Calculated properties

| Compound | Space group | System | Theory | Remark | Work function Φ [eV] |
|---|---|---|---|---|---|
| Ir₂RhAl₈ | - | thin (001)-oriented layer, ca. 11 Å thick, in the ordered crystal's own setting, outermost Al sites occupied by Ga | r2SCAN meta-GGA | - | 4.56 |
| Hf₄GaAsN₂ | P6̄m2 | (112̄0) face, t_film = 8.2 Å | r2SCAN+SOC | - | 3.48 |
| HfZrS2Te2 | C2/m | sheet, 1 layer | r2SCAN+D3(BJ) | - | 5.06 |
| CaCo₂Sb₂ | I4/mmm | (101) face, t_film = 11.8 Å | optPBE-vdW | doubtful | 4.74 |
| CrPdAs | Pnma | (010) face, t_film = 3.8 Å | r2SCAN+SOC | - | 4.63 |
| NbW₄Mo | Amm2 | (010) face, t_film = 4.7 Å | DFT (PBEsol) | - | 4.13 |
| ScNb₂B₄ | Immm | (010) face, t_film = 6.7 Å | DFT (PBEsol) | - | 4.23 |
| FeIrPt6 | I4/mmm | (100) surface, 3.9 Å film | HSE06 hybrid DFT | doubtful | 5.48 |
| ScZr₂Au₆ | C2/m | (010) face, t_film = 23.0 Å | r2SCAN+SOC | - | 4.48 |
| Ta₂Se | - | two-dimensional crystal | HSE06 hybrid DFT | - | 3.61 |
| Sc₃Se₂S | Immm | (001) face, t_film = 11.4 Å | HISS | - | 2.98 |
| Sc₂Pd₂Ge₃ | Cmcm | (010) face, t_film = 8.8 Å | HSE06 hybrid DFT | - | 4.55 |
| HfNiGe | Pnma | (010) surface, 9.6 Å film | DFT (PBEsol) | - | 4.42 |
| ScAg₈ | I4/mmm | (110) face, t_film = 6.1 Å | r2SCAN+SOC | - | 4.25 |
| HfIr₅Al₄ | P4/mmm | (110) face, t_film = 4.2 Å | HSE06 hybrid DFT | - | 4.75 |
| UPdIn | P6̄2m | (101̄0) face, t_film = 6.2 Å | DFT (PBEsol) | - | 3.24 |